DFT results

When NaBeSi2P (P3m1) is calculated with r2SCAN (remark: without LO-TO splitting), the highest optical phonon frequency at Γ is 570 cm^-1.
When lepidocrocite-type vanadium(III) oxyhydroxide (Cmc2_1) is calculated with r2SCAN+D4, the E_form is -2.08 eV/atom.
When thortveitite-type In2Ge2O7 (C2/m) is calculated with r2SCAN, the crystallographic density Dx is 5.66 g cm⁻³, the E_compound − E_competing phases is -5 meV per atom and the E_coh is 4.79 eV/atom.
We ran PBEsol on yuanjiangite (AuSn) and found that its room-temperature resistivity is 10.9 uOhm cm. In the lab, AuSn (P63/mmc) shows a resistivity of 8 μΩ cm (298 K).
When SrGeTeO6 (P312) is calculated with r2SCAN, the crystallographic density Dx is 5.24 g cm⁻³, the E_compound − E_competing phases is -58 meV per atom and the E_coh is 4.75 eV/atom.
When CaSnTe2 (P4/mmm) is calculated with HSE06, the calculated energy gap is 0.72 eV.
When CaTh2CN2 (P-3m1) is calculated with r2SCAN, the magnetic moment is 0.00 μB per atom.
We ran r2SCAN, for the best-conducting or the mean polarisation on NiPS (P2_13) and found that its lowest plasmon energy ħω_p (highest-conductivity or averaged polarization) is 22.15 eV.
We ran optB86b-vdW on indium oxyhydroxide (Pmn2_1) and found that its crystallographic density Dx is 6.04 g cm⁻³ and its E_compound − E_competing phases is -10 meV per atom. When InO(OH) (Pmn21) is measured, the density is 6.25 g/cm³ (X-ray density).
We ran PBEsol, at 300 K with vibrations on L12 hafnium trialuminide and found that its PBEsol volume at 300 K including vibrational effects is 16.87 Å³ per atom.
We ran r2SCAN+rVV10 on SrPtSb (P-6m2) and found that its magnetic moment is 0.00 μB per atom.
We ran r2SCAN+rVV10 on Li4BaCd (P-3m1) and found that its ω_max(Γ) without LO-TO splitting is 354 cm^-1, its wavenumber of the softest optical phonon is 19 cm^-1 and its Ba vibrational wavenumber (in phase with its own images) is 50 cm^-1.